Computed values

## wurtzite zinc oxide, complex formed by a Sn-on-Zn substitution and a Zn-site vacancy, charge +2, spin 1, about Cs symmetry, nucleus: Zn with 4 O at 1.94 to 2.01 Å, 2.01 Å from the atom with the most spin, mean of 2 alike
HSE06 results
⁶⁷Zn electric quadrupole coupling e²qQ/h: 18.3 MHz
EFG asymmetry parameter η: 0.23
∫(ρ↑ − ρ↓) dV over the atom's Voronoi cell: 0.006 electrons
PAW-sphere s spin population of the atom: -0.005 electrons
integrated p spin density inside the atomic PAW sphere: -0.006 electrons
integrated d spin density inside the atomic PAW sphere: 0.017 electrons